compound	space group	system	method	remark	result
alpha-cristobalite SiO2 (101) surface carrying 4.9 × 10¹⁴ single silanols/cm²	-	band of the O-H stretch of weakly hydrogen-bonded OH bonded to Si (the higher in wavenumber of 2 such; 2 modes per cell) at the reacting site before the step O-H* + SiMe3(OMe) → O-SiMe2(OMe)* + CH4, 1.6 nm² per periodic cell	PBEsol	not checked against measurements; rough, from few k-points	infrared intensity (per cell, summed over both in-plane directions) 790 km/mol
rutile SnO2	P42/mnm	Ca on Sn's site, in its lowest form at each charge	HSE06	not checked against measurements	transition level above valence band (0/-1) 0.89 eV; pressure coefficient of the transition level's height above the valence band (0/-1) -2 meV/GPa; pressure coefficient of the transition level's depth below the conduction band (0/-1) 57 meV/GPa
bilayer of GaSe-type Ga2SSe (Se-Ga-Ga-S from the bottom) on SnS2 sliding from AbC AbbA to AbC BccB stacking	-	stacking notation starts at the bottom, capitals mark anions, common in-plane lattice imposed on the layers	r2SCAN+rVV10	not checked against measurements; the shear stress is rough	peak interlayer shear stress (out of AbC BccB stacking) 291 MPa
gaseous InMe2(NH2)	-	name: amidodimethylindium	binary-encounter-Bethe (BEB) theory on Hartree-Fock orbitals with an ωB97M-V threshold	not checked against measurements	total electron-impact ionization cross section at 10 eV 0.199 Å²; total electron-impact ionization cross section at 12 eV 0.870 Å²; total electron-impact ionization cross section at 15 eV 2.04 Å²
the reaction Ru(C2H5)Cp(CO)2* + O* → Ru(C2H4)Cp(CO)2* + OH* on Ru(10-15)	-	-	harmonic transition-state theory on RPBE//rev-vdW-DF2	an adsorbate's ring lies on the surface, and has nearly left its metal	log10 of the backward rate constant in s⁻¹ (300 °C, per site at unit coverages) -13.8
gaseous Ir(acac)	-	name: (acetylacetonato)iridium	binary-encounter-Bethe (BEB) theory on G0W0 levels//ωB97X-D3(BJ)	not checked against measurements	peak total electron-impact ionization cross section 25.6 Å²; electron energy at the peak of the ionization cross section 72 eV
reaction Rh(EtCp)(cod)* → Rh(cyclo[C(CHCH3)CHCHCHCH])(cod)* + H* on Rh(111) precovered with 10.2 H per nm²	-	1.57 nm² cell, cod: 1,5-cyclooctadiene	r2SCAN+rVV10//rev-vdW-DF2	the same calculation in rev-vdW-DF2 missed its lab check on clean surfaces' barriers; the slab's lower magnetic state isn't used	activation barrier from the adsorbed reactant 0.27 eV; energy of the transition state less that on the clean surface, both relative to the gas 0.17 eV
rhombohedral Bi2Te3	-	Fe at the Bi position (Fe_Bi)	r2SCAN+rVV10 with HSE06 band edges	this method missed its lab check	highest stable charge 0.00 e; lowest stable charge -1 e
ZB GaN containing 16.7% zinc and 16.7% germanium (cation basis)	-	fully relaxed, single Ga32Zn8Ge8N48 SQS	r2SCAN+rVV10	-	effective coordination number of Ga 3.9; mean bond length of Ga 1.941 Å; effective coordination number of Ge 4.0; mean bond length of Ge 1.876 Å; effective coordination number of Zn 3.9; mean bond length of Zn 2.010 Å
a-InGaZnO (In:Ga:Zn = 1:2:1)	-	O atom (bonded to 2 Ga and 1 Zn; 2.74 Å from the defect) at an O vacancy (charge 0; the missing O was bonded to 2 Ga and 1 Zn; nearest metals Ga at 1.6 Å, Ga at 1.9 Å, Zn at 2.6 Å, Ga at 3.0 Å and Ga at 3.1 Å)	LAK on r2SCAN geometries	such values missed their lab check; a learned potential made the glass	quadrupole coupling C_Q of ¹⁷O 5.34 MHz
the gas-phase protolysis ScBr3 + HN(CH3)2 → Sc(N(CH3)2)Br2 + HBr	-	-	collision-limit rate theory on CCSD(T)//ωB97X-D3(BJ)	the same calculation in ωB97M-V missed its lab check on rates; no saddle was found, and the real rate may be far lower; the pair may be trapped as a complex	log10 of an upper bound on the rate constant in cm³ molecule⁻¹ s⁻¹ (100 °C, high-pressure limit) -20.9; log10 of an upper bound on the rate constant in cm³ molecule⁻¹ s⁻¹ (200 °C, high-pressure limit) -18.6; log10 of an upper bound on the rate constant in cm³ molecule⁻¹ s⁻¹ (300 °C, high-pressure limit) -17.1; log10 of an upper bound on the rate constant in cm³ molecule⁻¹ s⁻¹ (400 °C, high-pressure limit) -16.0
transfer of one chlorine atom from RhCl3* to the surface, leaving RhCl2*, on RhAl(110) (Al/Rh-terminated, 3.0 preadsorbed CH3CH(CH2)CH3/nm²)	-	slab cell with a surface area of 1.01 nm²	harmonic transition-state theory on r2SCAN+rVV10//rev-vdW-DF2	the same calculation in rev-vdW-DF2 missed its lab check on clean surfaces' barriers; the layer rearranges into a higher form than its reference, and a lower one may exist; an adsorbed state may be short-lived; it may split as it lands; may be too fast, as any rise to the separated fragments isn't counted	log10 of the forward rate constant in s⁻¹ (200 °C) 11.1; log10 of the forward rate constant in s⁻¹ (300 °C) 11.4; log10 of the forward rate constant in s⁻¹ (400 °C) 11.6
wurtzite ZnO	P63mc, No. 186	interstitial Fe (Fe_i), q = +3, 5 unpaired e⁻, directional avg., excl. free-carrier scattering	PBEsol (partly with r2SCAN force constants) + T-matrix and Boltzmann transport	the same calculation in r2SCAN missed its lab check on dopants that give free carriers; the defect's scattering is probably a little low; leaves out scattering by the defect's spin or reorientation	lattice thermal conductivity at 300 K (1e17 defects/cm³) 46.3 W/(m K); lattice thermal conductivity at 300 K (1e18 defects/cm³) 45.3 W/(m K); lattice thermal conductivity at 300 K (1e19 defects/cm³) 38.8 W/(m K); lattice thermal conductivity at 300 K (1e20 defects/cm³) 21.3 W/(m K); lattice thermal conductivity at 300 K (1e21 defects/cm³) 7.29 W/(m K)
Si0.5Ge0.5(100)-(2×1), with one H on each dimer atom	-	etch step (*Ge)(*Si)Ge(OH)2 + H2O(g) + H2O(g) → (*Si)Ge(OH)3 + *GeH + H2O(g) (H2O breaking the Ge-Ge back bond, with a second H2O as the proton's relay; once the site has reacted with 1 H2O), at the Ge that starts bonded to O at 1.79, O at 1.80, Si at 2.40 and Ge at 2.44 Å, whose 2.44 Å bond breaks, 1.22 nm² cell	transition-state theory on r2SCAN+rVV10	this method missed its lab check on barriers; one random arrangement of the alloy	log10 of the rate constant of crossing the barrier in s⁻¹ (from the adsorbed state, 25 °C) -22.4; log10 of the rate constant of crossing the barrier in s⁻¹ (from the adsorbed state, 250 °C) -7.9; log10 of the rate constant of crossing the barrier in s⁻¹ (from the adsorbed state, 600 °C) -0.2
hydroxylated (001) face of anatase-phase TiO2 bearing 4.7 terminal OH groups per square nanometer	-	C atom (bonded to H and 2 N; C-N 1.33 Å) of intact adsorbed 1,2,4-triazole, adsorbate coverage of 0.78 per nm²	HSE06 ΔSCF on r2SCAN+rVV10 geometries	the real surface's full reconstruction is left out	core-level C 1s binding energy (from the vacuum level of the adsorbate-free surface, calibrated to one measured line) 292.54 eV
Ia-3 phase of In2O3 in which iodine substitutes for 4.17% of the oxygen atoms (1.9×10²¹ dopants per cm³)	-	neutral dopants arranged periodically, cell fixed to the undoped r2SCAN cell	r2SCAN	not checked against measurements	change from spin-orbit coupling in the Fermi level's depth in the band (undoped host with as many electrons in rigid bands) -0.002 eV